First-principles data

A complex of a nitrogen-on-oxygen substitution and interstitial hydrogen in monoclinic zirconium oxide [P2₁/c, #14] (net charge +2, oxygen site of coordination number 3, defect symmetry C1) was studied in PBEsol at r2SCAN's lattice, where its H...O separation between the hydrogen of the defect and the closest acceptor it points towards equals 2.12 Å and its length of the defect's N-H bond equals 1.038 Å. an Ga atom inserted into amorphous Si₃N₄ (charge state q = +2, electron chemical potential at midgap, average over the cells' most stable sites) was studied in r2SCAN+rVV10 on r2SCAN geometries (remark: not checked against measurements; a learned potential made the glass; the guest binds to a flaw of the glass in some cells; the glass settled further in some cells; charge or spin leaves the guest in some cells), where its solution energy relative to bulk Ga equals 2.02 eV and its solution energy relative to an isolated Ga atom equals -1.01 eV. Within transition-state theory on optB88-vdW//r2SCAN+rVV10, the reaction Ru(EtCp)2 → C14H17Ru* + H* (by C-H scission; Ru(EtCp)2 = bis(ethylcyclopentadienyl)ruthenium) at a full inhibitor layer of hexafluoroacetylacetone (enol) (bound by Hhfac → C5HO2F6* + ½ H2; 2.5 per nm²) on pristine Ru(0001) (1.57 nm² periodic slab, gas held at 10 Pa) (remark: not checked against measurements; assumes that the H is carried off; the inhibitors move aside, over an unknown barrier; with estimated vibrations) is found to have a log10(net TOF / s⁻¹) at 150 °C, without competing reactions of 0.2, a log10(net TOF / s⁻¹) at 250 °C, without competing reactions of -0.2 and a log10(net TOF / s⁻¹) at 350 °C, without competing reactions of -0.4. A Zn atom (bonded to 4 O at 1.86 to 2.05 Å) in amorphous In-Ga-Zn oxide (In:Ga:Zn = 4:2:3) (defect-free, quenched sample 4) was studied in LAK on r2SCAN geometries (remark: such values missed their lab check; a learned potential made the glass), where its ⁶⁷Zn NQCC (C_Q) equals -24.1 MHz. A surface Mo atom (bonded to H and 10 Mo, and to 2 C of the adsorbate; level with the adsorbate-free surface's top heavy atom) beside the adsorbed product of the step Cu(acac)2 → Cu(acac)* + acac* on bare Mo(110) surface (surface concentration Γ = 0.89 nm⁻²) was studied in r2SCAN ΔSCF on r2SCAN+rVV10 geometries (remark: its lab check passed, but had no case like this; the product may have lower forms), where its Mo 3d5/2 XPS peak position on a Fermi-referenced binding-energy scale calibrated with one measured line equals 227.71 eV, its XPS chemical shift of Mo 3d5/2 from the substrate component equals -0.18 eV, its Mo 3d5/2 core-level shift excluding final-state screening, relative to the same line of the substrate equals -0.09 eV and its final-state term of ΔEB(Mo 3d5/2) relative to the substrate peak equals -0.09 eV. Within r2SCAN+rVV10, a free-standing (11-20) film of 10 cation layers cut from wurtzite (P63mc) AlN (with 3 HF taken up on each face per 27 Å² cell) (remark: not checked against measurements) is found to have a surface stress fxx (x along the 4.97 Å cell edge, tensile > 0) of -4.33 N/m, a diagonal component of the surface stress tensor perpendicular to the 4.97 Å lattice vector (tension taken as positive) of -0.84 N/m and a shear surface stress abs(f12) (axis 1 along the 4.97 Å lattice vector) of 0.42 N/m. Within HSE06 ΔSCF on r2SCAN geometries, a Ga atom (with a share of the trapped electrons; neighbours O at 1.89, 1.90 and 1.92 Å; nearest metal Ga at 2.50 Å; 1.72 Å from the defect) at an O vacancy (charge 0; the missing O was bonded to 3 Ga; nearest metals Ga at 1.5 Å, Ga at 1.7 Å, Ga at 2.5 Å, In at 3.0 Å and Ga at 3.3 Å) in amorphous In-Ga-O with In:Ga = 1:1 (remark: not checked against measurements; a learned potential made the glass) is found to have a ΔEB(Ga 2p) with respect to the pristine-film Ga average of -0.47 eV. Within RPBE on r2SCAN geometries, Mn on Ni's site in NiAl [Pm-3m] is found to have a Mn magnetic moment of 2.44 μB. Within r2SCAN with half a core hole, an O atom (neighbours Ga at 1.85 Å (which has 4 O), Ga at 1.86 Å (4 O), In at 2.13 Å (4 O); 2.95 Å from the defect) at an O vacancy (charge 0; the missing O was bonded to 3 In and 1 Ga; nearest metals In at 1.5 Å, In at 2.1 Å, Ga at 2.5 Å, In at 2.8 Å and Ga at 3.5 Å) in amorphous InGaZnO4 (1 eV broadening, energy scale calibrated to ZnO's measured peak) (remark: not checked against measurements; a learned potential made the glass) is found to have a σ_peak (O K-edge absorption, 1st of 4 peaks) of 1.06 Mb, an O K-edge XAS peak cross-section (peak 2 of 4) of 1.15 Mb, an O K-edge XANES intensity at the top of peak 3 of 4 (as a cross section) of 0.73 Mb and a photoabsorption cross-section σ at O K-edge peak 4 of 4 of 0.49 Mb. Within r2SCAN on r2SCAN+rVV10 geometries, a surface Si atom (bonded to 4 Ni and Si, and to N of the adsorbate; level with the adsorbate-free surface's top heavy atom) beside intact adsorbed NH3 on bare NiSi(010), in the setting Pnma, whose b is the shortest axis (coverage 0.89 per nm²) (remark: the thin slab distorts; the surface is metastable, as it has a lower form) is found to have a ground-state QTAIM charge of Si of 0.72 e and a final-state partial charge on Si from Bader analysis, including the charge of the core hole of -0.02 e. A Ga atom (bonded to 4 O at 1.85 to 1.88 Å) (the lower in coupling of 2 such) in amorphous Ga2O3 (defect-free, quenched sample 4) was studied in HSE06 on r2SCAN geometries (remark: such values missed their lab check; a learned potential made the glass), where its C_Q(⁷¹Ga) equals 21.1 MHz. Within r2SCAN+rVV10, one K atom on a substrate-free 1T-HfSe₂ single layer with an isolated Se vacancy in the upper atomic plane of Se (remark: this method missed its lab check; a site away from the opening is lower) is found to have an adsorption energy at the most stable site, relative to the isolated atom (positive = bound) of 2.44 eV, an E_f at the lowest-energy site (μ_K = bulk K) of -1.52 eV and an energy change from an adatom on the pristine sheet to the most stable site of 0.22 eV.